Calculated properties

H-decorated O vacancy near the interface of amorphous HfO₂ on amorphous SiO₂, z = 0.8 Å into amorphous SiO₂, with z = 0 at interface 1
functional: HSE06 hybrid DFT
remark: one site in one model; a metastable level; includes a wider rearrangement of the stack; this method missed its lab check
defect level (0/-1) above E_V of a-HfO₂: 2.60 eV

an O vacancy with added 2 H near the interface of amorphous HfO2 on amorphous Al2O3, 0.1 Å into the amorphous Al2O3 from interface 1
functional: TASK
remark: one site in one model; the passivant doesn't stay bonded at the defect; includes a wider rearrangement of the stack; the same calculation in HSE06 missed its lab check
defect level (+4/+2) above E_V of a-HfO₂: 2.49 eV